First-principles data

DFT-r2SCAN predicts that WMoCo₆ (space group P-6m2, No. 187) (remark: doubtful) has a mean atomic volume of 11.4 Å³ per atom.

PBE0@PBE gives BaCl₂ (space group P-62m, No. 189) a theoretical energy band gap of 6.62 eV.

DFT-PBEsol predicts that a sheet of BO2N (-0.5% uniaxial strain in its plane, at right angles to a shortest lattice vector) has a theoretical energy band gap of 0.22 eV.

DFT (LDA) predicts that ZnSiN₂ (space group P3m1, No. 156) (under uniaxial strain of -1% in the [0001] direction) has a theoretical minimum direct energy gap of 0.862 eV.

MACE-MPA-0 (machine-learned potential) gives FeIr₂Ni₄Ge (space group P4/mmm, No. 123) a mean atomic volume of 12.4 Å³ per atom.

MACE-MPA-0 (machine-learned potential) gives Al₂InGa₃N₃P₃ (space group P31m, No. 157) a mean atomic volume of 16.0 Å³ per atom.

PET-OMat-S (machine-learned potential) predicts that Cd₂Bi (space group P6₃/mmc, No. 194) (6 GPa) has a mean atomic volume of 24.4 Å³ per atom.

DFT-PBEsol gives Cd5S4Se (space group R3m) (+1.6% biaxial strain in the (10-10) plane) (remark: doubtful: the differences between the cells may be largely numerical noise or rounding) an electron effective mass m* of 0.09 m₀.